First-principles data

| formula | space group | system | functional | remark | result |
|---|---|---|---|---|---|
| Bi₇O₁₈Ta₃ | P1 | electron carriers | r²SCAN + SOC | - | thermopower S with 1e+18 carriers/cm³ at 900 K -671 μV K⁻¹; thermopower S with 1e+19 carriers/cm³ at 900 K -473 μV K⁻¹; thermopower S with 1e+20 carriers/cm³ at 900 K -276 μV K⁻¹; thermopower S with 1e+21 carriers/cm³ at 900 K -91 μV K⁻¹ |
| tetragonal spinel GeO₄Zn₂ | - | valence-band holes | r²SCAN + SOC | - | thermopower S with 1e+18 carriers/cm³ at 900 K 840 μV K⁻¹; thermopower S with 1e+19 carriers/cm³ at 900 K 641 μV K⁻¹; thermopower S with 1e+20 carriers/cm³ at 900 K 443 μV K⁻¹; thermopower S with 1e+21 carriers/cm³ at 900 K 245 μV K⁻¹ |
| K₂PdS₂ | Immm | electron carriers | HSE06 + SOC | - | thermopower S with 1e+18 carriers/cm³ at 900 K -731 μV K⁻¹; thermopower S with 1e+19 carriers/cm³ at 900 K -533 μV K⁻¹; thermopower S with 1e+20 carriers/cm³ at 900 K -335 μV K⁻¹; thermopower S with 1e+21 carriers/cm³ at 900 K -141 μV K⁻¹ |
| F₇LaSn | P2₁/c | valence-band holes | HSE06 + SOC | The holes are so heavy that they may hop rather than move in bands, which the calculation assumes | thermopower S with 1e+18 carriers/cm³ at 900 K 850 μV K⁻¹; thermopower S with 1e+19 carriers/cm³ at 900 K 651 μV K⁻¹; thermopower S with 1e+20 carriers/cm³ at 900 K 453 μV K⁻¹; thermopower S with 1e+21 carriers/cm³ at 900 K 258 μV K⁻¹ |
| B₁₂Cs₂H₁₂ | Fm3̄ | electron carriers | HSE06 + SOC | - | thermopower S with 1e+18 carriers/cm³ at 900 K -566 μV K⁻¹; thermopower S with 1e+19 carriers/cm³ at 900 K -368 μV K⁻¹; thermopower S with 1e+20 carriers/cm³ at 900 K -182 μV K⁻¹; thermopower S with 1e+21 carriers/cm³ at 900 K -44 μV K⁻¹ |
| CdAl4P4Se | R3m | holes | HSE06 + SOC | - | thermopower S with 1e+18 carriers/cm³ at 900 K 635 μV K⁻¹; thermopower S with 1e+19 carriers/cm³ at 900 K 438 μV K⁻¹; thermopower S with 1e+20 carriers/cm³ at 900 K 254 μV K⁻¹; thermopower S with 1e+21 carriers/cm³ at 900 K 132 μV K⁻¹ |
| BiGaS₃ | Ama2 | valence-band holes | HSE06 + SOC | - | thermopower S with 1e+18 carriers/cm³ at 900 K 751 μV K⁻¹; thermopower S with 1e+19 carriers/cm³ at 900 K 553 μV K⁻¹; thermopower S with 1e+20 carriers/cm³ at 900 K 355 μV K⁻¹; thermopower S with 1e+21 carriers/cm³ at 900 K 164 μV K⁻¹ |
| BCa₂N₃Sr | P4/mmm | electron carriers | HSE06 + SOC | - | thermopower S with 1e+18 carriers/cm³ at 900 K -444 μV K⁻¹; thermopower S with 1e+19 carriers/cm³ at 900 K -322 μV K⁻¹; thermopower S with 1e+20 carriers/cm³ at 900 K -145 μV K⁻¹ |
| Ga₂P₄Sr₃ | Pnnm | valence-band holes | r²SCAN + SOC | The undoped crystal's own electrons and holes change the coefficient by 10 μV/K or more up to 10¹⁹ per cm³ at 900 K, and the second set's often at heavier doping and lower temperature too. Those values hang on the gap, and on giving electrons and holes the same relaxation time. r2SCAN usually makes a gap too narrow. HSE06 gives these bands a gap of 1.20 eV | thermopower S with 1e+18 carriers/cm³ at 900 K 180 μV K⁻¹; thermopower S with 1e+19 carriers/cm³ at 900 K 409 μV K⁻¹; thermopower S with 1e+20 carriers/cm³ at 900 K 228 μV K⁻¹; thermopower S with 1e+21 carriers/cm³ at 900 K 73 μV K⁻¹ |
| Sc₂Te₃ | R3̄ | valence-band holes | HSE06 + SOC | - | thermopower S with 1e+18 carriers/cm³ at 900 K 220 μV K⁻¹; thermopower S with 1e+19 carriers/cm³ at 900 K 277 μV K⁻¹; thermopower S with 1e+20 carriers/cm³ at 900 K 144 μV K⁻¹ |
| Ag₂AsCuS₄ | I4̄ | valence-band holes | r²SCAN + SOC | The undoped crystal's own electrons and holes change the coefficient by 10 μV/K or more up to 10¹⁸ per cm³ at 600 K and up to 10¹⁹ at 900 K, and the second set's often at heavier doping and lower temperature too. Those values, of which some even have their sign reversed, hang on the gap, and on giving electrons and holes the same relaxation time. r2SCAN usually makes a gap too narrow. HSE06 gives these bands a gap of 1.34 eV | thermopower S with 1e+18 carriers/cm³ at 900 K -130 μV K⁻¹; thermopower S with 1e+19 carriers/cm³ at 900 K 307 μV K⁻¹; thermopower S with 1e+20 carriers/cm³ at 900 K 387 μV K⁻¹; thermopower S with 1e+21 carriers/cm³ at 900 K 199 μV K⁻¹ |
| O₆SnTi₂ | P3̄1m | electron carriers | r²SCAN + SOC | - | thermopower S with 1e+18 carriers/cm³ at 900 K -691 μV K⁻¹; thermopower S with 1e+19 carriers/cm³ at 900 K -493 μV K⁻¹; thermopower S with 1e+20 carriers/cm³ at 900 K -299 μV K⁻¹; thermopower S with 1e+21 carriers/cm³ at 900 K -132 μV K⁻¹ |
| F₂Sr₂Te₂Zn | P4̄m2 | valence-band holes | r²SCAN + SOC | - | thermopower S with 1e+18 carriers/cm³ at 900 K 738 μV K⁻¹; thermopower S with 1e+19 carriers/cm³ at 900 K 540 μV K⁻¹; thermopower S with 1e+20 carriers/cm³ at 900 K 346 μV K⁻¹; thermopower S with 1e+21 carriers/cm³ at 900 K 164 μV K⁻¹ |
| AlKMo₂O₈ | P3̄m1 | valence-band holes | HSE06 + SOC | - | thermopower S with 1e+18 carriers/cm³ at 900 K 825 μV K⁻¹; thermopower S with 1e+19 carriers/cm³ at 900 K 627 μV K⁻¹; thermopower S with 1e+20 carriers/cm³ at 900 K 429 μV K⁻¹; thermopower S with 1e+21 carriers/cm³ at 900 K 238 μV K⁻¹ |
| AgCa₂ScTe₄ | P2/m | valence-band holes | r²SCAN + SOC | The undoped crystal's own electrons and holes change the coefficient by 10 μV/K or more up to 10¹⁹ per cm³ at 600 K and up to 10²⁰ at 900 K, and the second set's often at heavier doping and lower temperature too. Those values, of which some even have their sign reversed, hang on the gap, and on giving electrons and holes the same relaxation time. r2SCAN usually makes a gap too narrow. HSE06 gives these bands a gap of 0.77 eV | thermopower S with 1e+18 carriers/cm³ at 900 K -27 μV K⁻¹; thermopower S with 1e+19 carriers/cm³ at 900 K 64 μV K⁻¹; thermopower S with 1e+20 carriers/cm³ at 900 K 205 μV K⁻¹; thermopower S with 1e+21 carriers/cm³ at 900 K 100 μV K⁻¹ |
| Ba₃Ge₂Sr | Ibam | valence-band holes | HSE06 + SOC | - | thermopower S with 1e+18 carriers/cm³ at 900 K -31 μV K⁻¹; thermopower S with 1e+19 carriers/cm³ at 900 K 112 μV K⁻¹; thermopower S with 1e+20 carriers/cm³ at 900 K 216 μV K⁻¹; thermopower S with 1e+21 carriers/cm³ at 900 K 67 μV K⁻¹ |